Simulation summary

Bi2O12S3 (C2/c), germanium replacing bismuth (GeBi), on 1 of 4 sublattice sites; r2SCAN (remark: doubtful: the result may have an error that comes from the set-up or the analysis); mean dopant-site bond length (CN = 9) 2.548 angstrom
ThTl2Au2Te4 (thorium thallium gold telluride) (C2/m), zinc replacing thallium (ZnTl), on 1 of 8 sublattice sites; PBEsol (remark: doubtful: a label or description may not fit the structure that was computed); mean dopant-site bond length (CN = 9) 3.351 angstrom
intermetallic MgAgCu (P4/nmm), zinc replacing copper (ZnCu), on 1 of 8 sublattice sites; PBEsol; mean dopant-site bond length (CN = 9) 2.645 angstrom; volumetric strain based on volume per atom 0.694 %
intermetallic YCuIn (P31m), zinc replacing copper (ZnCu) (next to 3 In and 6 Y), on 1 of 9 sublattice sites; r2SCAN; mean dopant-site bond length (CN = 9) 2.969 angstrom; volumetric strain based on volume per atom 0.726 %
V4AlSe8 (F-43m), Sn substituting for V, 1 in 8; r2SCAN; mean dopant-site bond length (CN = 9) 2.964 angstrom
NaCdAs (sodium cadmium arsenide) (Pnma), tin replacing arsenic (SnAs), dopant: Sn, 12.5%; r2SCAN; mean dopant-site bond length (CN = 9) 3.066 angstrom; volumetric strain based on volume per atom 2.226 %
Ba2LaRuO6 (R-3), Na substituting for Ba, 1 in 6; r2SCAN (remark: not the ground state; doubtful: a label or description may not fit the structure that was computed); mean dopant-site bond length (CN = 9) 2.879 angstrom
Ruddlesden–Popper O7Sr3Ti2, rhenium replacing strontium (ReSr) (9-fold site), on 1 of 12 sublattice sites; HSE06 (remark: doubtful: the result may have an error that comes from the set-up or the analysis); mean dopant-site bond length (CN = 9) 2.684 angstrom
Y3Ir2In4 (P-6), Au substituting for Ir (next to 3 In and 6 Y), 25% Au; r2SCAN; mean dopant-site bond length (CN = 9) 3.013 angstrom; volumetric strain based on volume per atom 1.415 %
intermetallic Ir3In7 (Im-3m), ruthenium replacing iridium (RuIr), on 1 of 12 sublattice sites; r2SCAN (remark: doubtful: the k-mesh, or the interpolation on it, may be too coarse); mean dopant-site bond length (CN = 9) 2.760 angstrom; volumetric strain based on volume per atom -0.475 %
CuFeO3SSr2 (P4/nmm), yttrium replacing strontium (YSr) (9-fold site), dopant: Y, 25%; r2SCAN (remark: doubtful: the result may have an error that comes from the set-up or the analysis); mean dopant-site bond length (CN = 9) 2.606 angstrom
FeAl6Ge2 (iron aluminum germanide) (P31m), silicon replacing germanium (SiGe), on 1 of 12 sublattice sites; r2SCAN (remark: doubtful: the cells may differ in a second way, such as a distortion that only some of them made, so their differences needn't come from the stated change); mean dopant-site bond length (CN = 9) 2.681 angstrom